Calculated properties

In adatom on free-standing monolayer 2H-MoS2 by DFT-HSE06 → favoured charge state q for EF in the middle of the gap 1 e, maximum stable charge state 1 e, smallest stable q (signed) 0.00 e
in-plane V_Se–V_Se complex in freestanding single-layer 2H-MoSe2 by rev-vdW-DF2 → favoured charge state q for EF in the middle of the gap 0.00 e
S-substitutional Fe in freestanding ML 2H-WS2 by r2SCAN+rVV10 → favoured charge state q for EF in the middle of the gap 0.00 e
Co on Pd's site in free-standing monolayer PdSe2 (pentagonal) by dielectric-dependent range-separated hybrid r2SCAN → favoured charge state q for EF in the middle of the gap 0.00 e, maximum stable charge state 1 e, smallest stable q (signed) -1 e
in-layer Te interstitial defect in free-standing ML 2H-WTe2 by dielectric-dependent range-separated hybrid r2SCAN (remark: a charge is only barely stable) → favoured charge state q for EF in the middle of the gap 0.00 e, maximum stable charge state 2 e, smallest stable q (signed) -1 e
Ni on Se's site in free-standing monolayer 1T-PtSe2 by dielectric-dependent range-separated hybrid r2SCAN → favoured charge state q for EF in the middle of the gap 0.00 e, maximum stable charge state 1 e, smallest stable q (signed) -1 e
C_S in free-standing monolayer 1T-HfS2 by DFT-HSE06 → favoured charge state q for EF in the middle of the gap 0.00 e, maximum stable charge state 2 e, smallest stable q (signed) -2 e
In adatom on free-standing monolayer 2H-WSe2 by DFT-HSE06 → favoured charge state q for EF in the middle of the gap 1 e, maximum stable charge state 1 e, smallest stable q (signed) 0.00 e
vacant Hf site in free-standing monolayer 1T-HfSe2 by DFT-HSE06 → favoured charge state q for EF in the middle of the gap 0.00 e, maximum stable charge state 0.00 e, smallest stable q (signed) -2 e
single Se atom adsorbed on free-standing puckered SnSe monolayer by dielectric-dependent range-separated hybrid r2SCAN → favoured charge state q for EF in the middle of the gap 0.00 e, maximum stable charge state 2 e, smallest stable q (signed) -2 e
an adatom of Cl on free-standing monolayer h-BN by rev-vdW-DF2 → favoured charge state q for EF in the middle of the gap -1 e
freestanding 1T-SnS2 monolayer with one Na adatom by rev-vdW-DF2 → favoured charge state q for EF in the middle of the gap 1 e
intralayer S interstitial in free-standing monolayer GaS by rev-vdW-DF2 → favoured charge state q for EF in the middle of the gap 0.00 e
an adatom of S on the S face on free-standing monolayer WSSe (Janus 2H) by DFT-HSE06 → favoured charge state q for EF in the middle of the gap 0.00 e, only stable charge state 0.00 e
Cd_In point defect in suspended monolayer InSe by DFT-HSE06 → favoured charge state q for EF in the middle of the gap -1 e, maximum stable charge state 1 e, smallest stable q (signed) -1 e
interstitial Sn inside the layer in free-standing monolayer 1T-SnSe2 by r2SCAN+rVV10 → favoured charge state q for EF in the middle of the gap 1 e